AlGaPBi (Cc); r²SCAN+D3(BJ); volume: 25.1 Å³ per atom
HP3-SiS2; r²SCAN+D3(BJ)-ATM; average ε_∞: 4.956; polarization-averaged long-wavelength refractive index: 2.226; birefringence (n_e − n_o): 0.028